Calculated properties

| Compound | Symmetry | Method | DOS near E_F (about ±0.4 eV) [states/eV per atom] |
|---|---|---|---|
| PtCaSiGe2 | I4mm | HSE | 0.259 |